ZnCa2O3 in P-6m2 / optB86b-vdW / ΔHf -2.51 eV/atom
AlGa3N2As2 in Cm / PBEsol / average distance from the N site to its 4 nearest neighbors 2.074 Å